DFT results

* Cs6Mn3Cl14 in P3: r2SCAN+U+rVV10 cell volume per atom 35.0 Å3/atom
* Al2IrFe in Fm-3m: DFT (r2SCAN) cell volume per atom 12.7 Å3/atom